yttrium lutetium niobium oxide YLuNb2O8 (space group #82)
functional: PBEsol
⟨ε_∞⟩: 4.955
directionally averaged long-wavelength refractive index: 2.226
optical birefringence (extraordinary minus ordinary): -0.071

In3Sc2YTeS5 (space group #8)
functional: PBEsol
remark: doubtful
⟨ε_∞⟩: 11.38
directionally averaged long-wavelength refractive index: 3.373

zinc aluminum indium oxide Zn2AlIn3O8 (space group #166)
functional: r2SCAN+D4
⟨ε_∞⟩: 3.955
directionally averaged long-wavelength refractive index: 1.989
optical birefringence (extraordinary minus ordinary): -0.016

strontium lead sulfide SrPb3S4 (space group #166), +1% axial strain along [1-100] at fixed cross-section
functional: PBEsol
remark: doubtful
⟨ε_∞⟩: 10.80
directionally averaged long-wavelength refractive index: 3.286